Computed values

compound, system, method, remark, NQCC C_Q for ¹⁷O [MHz]
InGaZnO4 in the amorphous state, "O atom (bonded to 2 Ga and 1 Zn at 1.83 to 2.02 Å), undefected host, quenched structure no. 4", r2SCAN with semicore states, such values missed their lab check; a learned potential made the glass, 6.09